r2SCAN-D4//ωB97X-D3(BJ) predicts that Zn(GeH3)⁺ formation from gas-phase Zn(GeH3)Cl (e⁻ + Zn(GeH3)Cl → Zn(GeH3)⁺ + Cl + 2e⁻) (remark: not checked against measurements) has a reaction threshold energy from thermochemistry at 0 K of 11.57 eV.
B2GP-PLYP-D3(BJ)//ωB97X-D3(BJ) predicts that the gas-phase dissociative ionization e⁻ + CH2=C=O → CO⁺ + CH2 + 2 e⁻ (parent molecule: ketene) (remark: this method's mean absolute error is over its lab check's limit) has a reaction threshold energy from thermochemistry at 0 K of 17.41 eV.
CCSD(T)//ωB97X-D3(BJ) gives the formation of the GaHF⁺/H⁻ ion pair in electron collisions with free GaH2F molecules (remark: not checked against measurements) a reaction threshold energy from thermochemistry at 0 K of 10.58 eV.
PBE0-D3(BJ)//ωB97X-D3(BJ) predicts that the gas-phase dissociative ionization e⁻ + InMe(iBu) → In(iBu)⁺ + CH3 + 2 e⁻ (remark: not checked against measurements) has a reaction threshold energy from thermochemistry at 0 K of 7.85 eV.
ωB97M-V//ωB97X-D3(BJ) predicts that the gas-phase dissociative electron attachment e⁻ + WO2H(OiPr) → WO2(OiPr) + H⁻ (remark: not checked against measurements) has a reaction threshold energy from thermochemistry at 0 K of 2.68 eV.
ωB97M-V//ωB97X-D3(BJ) gives electron-impact ion-pair formation of Xe⁺ and F⁻ from gas-phase XeF (remark: not checked against measurements) a reaction threshold energy from thermochemistry at 0 K of 8.87 eV.
PBE0-D3(BJ)//ωB97X-D3(BJ) gives the gas-phase reaction e + W(CO)2(N2) → N2⁺ + W(CO)2 + 2e (remark: not checked against measurements) a reaction threshold energy from thermochemistry at 0 K of 17.25 eV.
B2GP-PLYP-D3(BJ)//ωB97X-D3(BJ) predicts that the fragmentation of gaseous Ga(OSiH3) into Ga⁻ and SiH3O upon electron attachment (remark: not checked against measurements; an atom's spin-orbit lowering may be too small) has a reaction threshold energy from thermochemistry at 0 K of 4.98 eV.
r2SCAN-D4//ωB97X-D3(BJ) gives the gas-phase EI fragmentation pathway SiH(NH2) + e⁻ → Si(NH2) + H⁺ + 2e⁻ (remark: not checked against measurements) a reaction threshold energy from thermochemistry at 0 K of 16.66 eV.
B2GP-PLYP-D3(BJ)//ωB97X-D3(BJ) gives the gas-phase ion-pair formation e⁻ + In(MeCp)Me → In(MeCp)⁺ + CH3⁻ + e⁻ (remark: not checked against measurements; a structure keeps a stray imaginary mode) a reaction threshold energy from thermochemistry at 0 K of 7.66 eV.
CCSD(T)//ωB97X-D3(BJ) predicts that HfF3⁺ formation from gas-phase HfHF3 (e⁻ + HfHF3 → HfF3⁺ + H + 2e⁻) (remark: not checked against measurements) has a reaction threshold energy from thermochemistry at 0 K of 11.44 eV.
ωB97M-V//ωB97X-D3(BJ) gives Pt(CO)3⁻ formation from gaseous Pt(CO)3(PH3) by electron-induced dipolar dissociation with loss of PH3⁺ (remark: not checked against measurements) a reaction threshold energy from thermochemistry at 0 K of 9.37 eV.
ωB97M-V//ωB97X-D3(BJ) predicts that the gas-phase dissociative ionization e⁻ + LaCp → La + Cp⁺ + 2 e⁻ (remark: not checked against measurements; a ground state's spin is unsure; spin-contaminated; an atom's spin-orbit lowering may be too small) has a reaction threshold energy from thermochemistry at 0 K of 12.40 eV.
r2SCAN-D4//ωB97X-D3(BJ) gives the gas-phase dissociative electron attachment e⁻ + NH3 → NH2⁻ + H (remark: not checked against measurements) a reaction threshold energy from thermochemistry at 0 K of 3.83 eV.
r2SCAN-D4//ωB97X-D3(BJ) predicts that SH⁻ formation from gaseous SiCl(SH) by electron-induced ion-pair dissociation, leaving SiCl⁺ (remark: not checked against measurements) has a reaction threshold energy from thermochemistry at 0 K of 8.88 eV.
r2SCAN-D4//ωB97X-D3(BJ) gives the gas-phase ion-pair formation e⁻ + Hf(NMe2)3(OEt) → Hf(NMe2)3⁺ + OEt⁻ + e⁻ (remark: not checked against measurements) a reaction threshold energy from thermochemistry at 0 K of 8.77 eV.
CCSD(T)//ωB97X-D3(BJ) predicts that the gas-phase ion-pair formation e⁻ + AlH3(NCMe) → AlH3⁻ + MeCN⁺ + e⁻ (NCMe: acetonitrile) (remark: not checked against measurements) has a reaction threshold energy from thermochemistry at 0 K of 12.63 eV.
ωB97M-V//ωB97X-D3(BJ) predicts that the gas-phase dissociative electron attachment e⁻ + SiH3(OH) → SiH3 + OH⁻ (remark: not checked against measurements) has a reaction threshold energy from thermochemistry at 0 K of 3.55 eV.
PBE0-D3(BJ)//ωB97X-D3(BJ) predicts that the gas-phase ion-pair formation e⁻ + Mg(OH)(OiPr) → Mg(OiPr)⁺ (rearranged) + OH⁻ + e⁻ (remark: not checked against measurements) has a reaction threshold energy from thermochemistry at 0 K of 9.96 eV.
ωB97M-V//ωB97X-D3(BJ) gives TaCl2⁺ formation from gas-phase TaFCl2 (e⁻ + TaFCl2 → TaCl2⁺ + F + 2e⁻) (remark: not checked against measurements; a ground state's spin is unsure; spin-contaminated) a reaction threshold energy from thermochemistry at 0 K of 14.28 eV.
B2GP-PLYP-D3(BJ)//ωB97X-D3(BJ) gives the gas-phase reaction e + LaI2(OH) → OH⁺ + LaI2 + 2e (remark: not checked against measurements) a reaction threshold energy from thermochemistry at 0 K of 18.27 eV.
r2SCAN-D4//ωB97X-D3(BJ) predicts that the gas-phase ion-pair formation e⁻ + GeMeI → GeI⁺ + CH3⁻ + e⁻ (remark: not checked against measurements) has a reaction threshold energy from thermochemistry at 0 K of 9.84 eV.
CCSD(T)//ωB97X-D3(BJ) gives the gas-phase ion-pair formation e⁻ + SiH2(NHtBu) → SiH2⁻ + NHtBu⁺ (rearranged) + e⁻ (remark: not checked against measurements) a reaction threshold energy from thermochemistry at 0 K of 7.17 eV.
CCSD(T)//ωB97X-D3(BJ) gives the gas-phase dissociative ionization e⁻ + AlCl(NEt2) → Al(NEt2) + Cl⁺ + 2 e⁻ (remark: not checked against measurements) a reaction threshold energy from thermochemistry at 0 K of 16.22 eV.